As measured, ZrI2 (α (β-MoTe2 type), P21/m) has a band gap of 0.1 eV (approximate, electrical).
Task: estimate the QSGW with the vertex result for zirconium(II) iodide in P63/mmc.
Answer: bandgap Eg (QSGW + vertex) 0.73 eV and vertex-corrected QSGW direct band gap 1.45 eV

Task: estimate the Boltzmann equation in r²SCAN+rVV10 result for Ba2LaAg5Se6 in C2/m.
Answer: wave-like tunneling fraction of the lattice thermal conductivity at 300 K from the Boltzmann transport equation with r2SCAN 30.98 %, anisotropy factor κ_lat(max)/κ_lat(min) at T = 300 K from the BTE with the r2SCAN meta-GGA 1.49, κ_lat along the lowest-conductivity axis (T = 300 K, BTE, r²SCAN) 0.43 W/m-K, ⟨Γ/ω⟩ (phonon BTE, r2SCAN, 300 K) 6.67 % and lattice thermal conductivity (κxx + κyy + κzz)/3 at 300 K (r2SCAN, BTE) 0.57 W/m-K